Formula & Symmetry & Method & Remark & Mixing enthalpy (reference states: Li and Y, both in space group P63/mmc) [meV/atom] \\
\hline
LiY$_3$ & P6$_3$/mmc & PBEsol & doubtful: the cell and its end members may not have kept one structure & 188.8 \\